First-principles data

## ordered In0.4Ga0.4Al0.2As (space group Cm), neutral aluminum-on-indium antisite defect (site 2 of 2), 30-atom cell
GGA-PBE results
mean outward shift of the defect site's first shell of neighbours: -0.143 Å
largest shift of a host atom: 0.153 Å

## B2 CoAl (space group Pm-3m), neutral Al vacancy, 32-atom cell
GGA-PBEsol results
mean outward shift of the defect site's first shell of neighbours: -0.011 Å
largest shift of a host atom: 0.040 Å

## ScGa2Al3N6 (space group Cm), neutral scandium-on-gallium antisite defect (site 1 of 2), 36-atom cell
GGA-PBEsol results
mean outward shift of the defect site's first shell of neighbours: 0.089 Å
largest shift of a host atom: 0.132 Å

## delafossite CuRhO2 (space group R-3m), neutral Cu vacancy, 28-atom cell
GGA-PBE results
mean outward shift of the defect site's first shell of neighbours: 0.086 Å
largest shift of a host atom: 0.107 Å

## zinc-blende GaAs (space group F-43m), neutral As-on-Ga antisite, 32-atom cell
GGA-PBEsol results
mean outward shift of the defect site's first shell of neighbours: 0.132 Å
largest shift of a host atom: 0.132 Å

## Ti3GeO8 (space group P2/m), neutral titanium monovacancy (site 1 of 2), 48-atom cell
GGA-PBE results
mean outward shift of the defect site's first shell of neighbours: 0.148 Å
largest shift of a host atom: 0.198 Å

## GeSi2 (space group P3m1), neutral germanium monovacancy (site 2 of 2), 24-atom cell
GGA-PBEsol results
mean outward shift of the defect site's first shell of neighbours: -0.609 Å
largest shift of a host atom: 2.011 Å

## MgInAlO4 (space group R3m), neutral aluminum-on-indium antisite defect, 28-atom cell
GGA-PBEsol results
mean outward shift of the defect site's first shell of neighbours: -0.175 Å
largest shift of a host atom: 0.185 Å

## TiMoS3Se (space group P3m1), neutral selenium-on-sulfur antisite defect (site 1 of 6), 36-atom cell
rev-vdW-DF2 results
mean outward shift of the defect site's first shell of neighbours: 0.053 Å
largest shift of a host atom: 0.061 Å

## SrGe2 (space group P-3m1), neutral strontium monovacancy, 27-atom cell
GGA-PBEsol results
mean outward shift of the defect site's first shell of neighbours: -0.022 Å
largest shift of a host atom: 0.056 Å

## Rh6PbGe (space group P-6m2), neutral rhodium monovacancy (site 1 of 2), 24-atom cell
GGA-PBE results
mean outward shift of the defect site's first shell of neighbours: -0.025 Å
largest shift of a host atom: 0.137 Å

## TaNbN2 (space group P-6m2), neutral N vacancy, 36-atom cell
DFT-LDA results
mean outward shift of the defect site's first shell of neighbours: 0.009 Å
largest shift of a host atom: 0.013 Å